Simulation summary

crystal & symmetry & functional & result \\
\hline
delta′-Ti2N & I41/amd & r2SCAN & interband ε2 (3 eV) 12; interband ε2 (5 eV) 9.2 \\
tetragonal Hf3 Ir12 Ti1 & P4/mmm & r2SCAN & interband ε2 (0.5 eV) 50; interband ε2 (0.75 eV) 30; interband ε2 (1 eV) 29; interband ε2 (1.25 eV) 42; interband ε2 (1.5 eV) 22; interband ε2 (2 eV) 22 \\
hexagonal Nb1 Ni6 Ti1 & P-6m2 & r2SCAN & interband ε2 (3 eV) 25; interband ε2 (5 eV) 8.3 \\
hexagonal Rh3 Sn1 & P63/mmc & r2SCAN & interband ε2 (0.5 eV) 66; interband ε2 (0.75 eV) 47; interband ε2 (1 eV) 53; interband ε2 (1.25 eV) 48; interband ε2 (1.5 eV) 43; interband ε2 (2 eV) 29 \\
rhombohedral Fe1 Mn3 Ti2 & R-3m & r2SCAN & interband ε2 (3 eV) 14; interband ε2 (5 eV) 8.0 \\
tetragonal Ni3 Sc2 Sr1 & P4/mmm & r2SCAN & interband ε2 (3 eV) 9.6; interband ε2 (5 eV) 7.7 \\
tetragonal Ba1 Ca2 Pt2 & I4/mmm & r2SCAN & interband ε2 (0.5 eV) 42; interband ε2 (0.75 eV) 30; interband ε2 (1 eV) 31; interband ε2 (1.25 eV) 20; interband ε2 (1.5 eV) 13; interband ε2 (2 eV) 10 \\
tetragonal Hf1 La1 Pd2 & P4/mmm & r2SCAN & interband ε2 (3 eV) 9.9; interband ε2 (5 eV) 12 \\
orthorhombic Ir1 Mo1 Pt1 Ta1 & Pmmm & r2SCAN & interband ε2 (3 eV) 25; interband ε2 (5 eV) 14 \\
Cu3AuAl2 & C2/m & r2SCAN & interband ε2 (0.5 eV) 85; interband ε2 (0.75 eV) 67; interband ε2 (1 eV) 35; interband ε2 (1.25 eV) 23; interband ε2 (1.5 eV) 21; interband ε2 (2 eV) 18 \\
Ca2SiN2 & Cmce & r2SCAN & interband ε2 (3 eV) 2.2; interband ε2 (5 eV) 5.8 \\
tetragonal Cu2 Pt5 W1 & I4/mmm & r2SCAN & interband ε2 (3 eV) 23; interband ε2 (5 eV) 6.3 \\
Sr2In3Sn2 & C2/m & r2SCAN & interband ε2 (0.5 eV) 56; interband ε2 (0.75 eV) 38; interband ε2 (1 eV) 30; interband ε2 (1.25 eV) 29; interband ε2 (1.5 eV) 26; interband ε2 (2 eV) 25 \\
tetragonal Ag1 In3 Sr1 & I4mm & r2SCAN & interband ε2 (3 eV) 14; interband ε2 (5 eV) 3.0 \\
tetragonal Au5 Mg4 Zr1 & P4/mmm & r2SCAN & interband ε2 (3 eV) 7.5; interband ε2 (5 eV) 4.4 \\
tetragonal As1 Bi2 Pd8 & P4/mmm & r2SCAN & interband ε2 (0.5 eV) 50; interband ε2 (0.75 eV) 33; interband ε2 (1 eV) 29; interband ε2 (1.25 eV) 34; interband ε2 (1.5 eV) 37; interband ε2 (2 eV) 26 \\